Computed values

r2SCAN run on InGaZnO4 in the amorphous phase, Ga atom (bonded to 4 O; to 5 O without the defect; 2.26 Å from the defect) at an O vacancy holding one H (charge +1; as H on metal; the missing O was bonded to 2 Ga and 2 Zn; nearest metals Zn at 1.7 Å, Ga at 1.7 Å, Ga at 2.3 Å, Zn at 2.6 Å and Zn at 3.6 Å) (remark: such values missed their lab check; a learned potential made the glass; the sign means little, as η is near 1) finished: quadrupole coupling C_Q of ⁷¹Ga = -9.2 MHz, field-gradient asymmetry η = 1
r²SCAN-D4//ωB97X-D3(BJ) run on dissociative ionization of gaseous GeOI into GeO + I⁺ + 2 e⁻ by electron impact (remark: not checked against measurements) finished: thermochemical threshold energy at 0 K = 11.03 eV
r2SCAN run on hafnium(III) nitride (Fm-3m, no. 225), Mn_N center finished: Bader charge of Mn = -1.86 e, magnetic moment of Mn = 0.0 μB, relaxation volume = 12.2 Å³, shortest Mn-Hf distance = 2.31 Å
PBEsol run on amorphous phase of Ti3Al, prepared by the melt-quenching technique (remark: a learned potential made the glass) finished: shortest distance from Al to the nearest Al = 2.43 Å, shortest distance from Al to the nearest Ti = 2.55 Å, shortest distance from Ti to the nearest Ti = 2.35 Å
HSE06+rVV10 on r²SCAN+rVV10 geometries run on Bi adatom on freestanding 1H-MoS2 (monolayer) with one Mo atom substituted by Nb (remark: not checked against measurements; assumes that the spin changes freely) finished: barrier to pass through the sheet from where it lands = 8.03 eV
harmonic transition-state theory on RPBE//rev-vdW-DF2 run on H2(ads) → 2 H(ads) on Ru(0001) covered with 9.8 CO nm⁻², periodic surface cell of 1.02 square nanometres finished: log10 of the forward rate constant in s⁻¹ (200 °C) = 13.0, log10 of the forward rate constant in s⁻¹ (300 °C) = 13.1, log10 of the forward rate constant in s⁻¹ (400 °C) = 13.1, log10 of the backward rate constant in s⁻¹ (300 °C, per site at unit coverages) = 8.0, log10 of the reaction probability per collision from the gas (300 °C, if the layer doesn't block it) = -2.5
RPBE//PBE0-D3(BJ) run on the gas-phase reaction SiI3OCH3 → SiI2OCH3 + I finished: reaction enthalpy at 298 K = 242.4 kJ/mol
transition-state theory on rev-vdW-DF2//r²SCAN+rVV10 run on a-Al2O3 (7.2 OH/nm²) after the reaction O-H* + Ru(tmm)(CO)3 → O-Ru(CO)3(tmm·H)*, reaction Ru(CO)3(tmm·H)* + H2 → Ru(CO)2(tmm·H)(H2)* + CO, 1.11 nm² supercell, gas pressure 10 Pa (remark: not checked against measurements; one patch of a glass that a learned potential made; the precursor's own reaction is doubtful; the slab has a lower form; with estimated vibrations) finished: Arrhenius activation energy of desorption of the gaseous product (250 °C) = 0.16 eV, log10 of the rate constant of desorption of the gaseous product in s⁻¹ (250 °C) = 11.9
rev-vdW-DF2//r²SCAN+rVV10 run on HNMe2 adsorbed on amorphous HfO2 with 6.7 OH per nm², 0.84 intact molecules per nm² (remark: not checked against measurements; one small patch, and a learned potential made the glass) finished: adsorption energy (negative if bound) = -1.18 eV
r2SCAN run on In-Ga-Zn oxide (amorphous, 1:3:2 metal atomic ratio), O atom (bonded to 2 Ga and 1 Zn; 3.28 Å from the defect) at interstitial H (charge +1; as a hydroxyl; nearest metals Ga at 2.4 Å, In at 2.7 Å, In at 2.7 Å, Ga at 3.0 Å and Zn at 3.3 Å) (remark: such values missed their lab check; a learned potential made the glass) finished: quadrupole coupling C_Q of ¹⁷O = 5.16 MHz, field-gradient asymmetry η = 0.44
ωB97M-V/SMD//B3LYP-D4 with 12 explicit outer waters and a learned potential's vibrations run on aqueous conversion of [WO(O2)3]²⁻ (pentagonal bipyramidal, singlet, ligand bound by 6 O) to [WO(HO2)(O2)2(OH)]²⁻ (pentagonal bipyramidal, singlet, ligand bound by 5 O, protonated at O), balanced by liquid water; ligand, in any protonation state: peroxide (remark: not checked against measurements; unsure by about 10 kJ/mol) finished: standard Gibbs energy change at 25 °C = 8.0 kJ/mol
r²SCAN-D4//PBE0-D3(BJ) run on gas-phase reaction In(NEt2)3 + HF → InF(NEt2)2 + HNEt2 (remark: not checked against measurements) finished: reaction enthalpy at 298 K = -77.3 kJ/mol